DFT results

PbNa2K2O4 (C2/m) / DFT-PBEsol / lowest Γ-point phonon frequency excluding acoustic modes (imaginary reported as negative) 93.10 cm^-1
Zn4MgSSe4 (I-4m2), +1% uniaxial strain along [001] / SevenNet-l3i5 (machine-learned potential) / lowest Γ-point phonon frequency excluding acoustic modes (imaginary reported as negative) 43.83 cm^-1
CuYOS (R-3m) / MACE-MPA-0 (machine-learned potential) / lowest Γ-point phonon frequency excluding acoustic modes (imaginary reported as negative) 73.67 cm^-1
NaMoIn2F6 (Fm-3m) / HISS / lowest Γ-point phonon frequency excluding acoustic modes (imaginary reported as negative) -38.55 cm^-1
GePb2Te3 (P-3m1) / DFT (LDA) / lowest Γ-point phonon frequency excluding acoustic modes (imaginary reported as negative) -34.87 cm^-1
AlCoVLi (F-43m), -2.4% biaxial strain in the (001) plane / DFT-r2SCAN / lowest Γ-point phonon frequency excluding acoustic modes (imaginary reported as negative) 239.9 cm^-1
Sn4Si3C (P3m1), +0.75% biaxial strain in the (0001) plane / DFT-r2SCAN / lowest Γ-point phonon frequency excluding acoustic modes (imaginary reported as negative) 47.12 cm^-1
In4NAs2Sb (I-42m), at 0.5 GPa / DFT (LDA) / lowest Γ-point phonon frequency excluding acoustic modes (imaginary reported as negative) 49.35 cm^-1
Nb4N5 (I4/m), +1.5% uniaxial strain along [100], other dimensions held / DFT-PBEsol / lowest Γ-point phonon frequency excluding acoustic modes (imaginary reported as negative) 126.1 cm^-1
MgB2GeO6 (R-3), +3% biaxial strain in the (11-20) plane / DFT-r2SCAN / lowest Γ-point phonon frequency excluding acoustic modes (imaginary reported as negative) 233.8 cm^-1 / mean electronic dielectric constant ε∞ 3.155 / n∞ (orientational average) 1.776
YLiRb2I6 (Fm-3m), on the lattice of Cs2LiYI6 / DFT-PBEsol / lowest Γ-point phonon frequency excluding acoustic modes (imaginary reported as negative) -26.96 cm^-1
TiS (titanium(II) sulfide) (P6_3/mmc), -2.4% biaxial strain in the (10-10) plane / vdW-DF3-opt1 / lowest Γ-point phonon frequency excluding acoustic modes (imaginary reported as negative) 258.9 cm^-1